DFT results

revPBE run on monoclinic BGa5P6 (Cm) finished: computed minimum direct band gap = 1.624 eV
HSE06@PBE run on monoclinic O7P2Pb2 (P21/c), biaxially strained by +3% in the (001) plane finished: computed minimum direct band gap = 5.296 eV